KRb3SeTe [R3m] | HSE06 (remark: doubtful: it includes the strain energy of another functional's geometry) | energy of mixing from Rb4SeTe and K4SeTe in the R-3m structure 9.227 meV/atom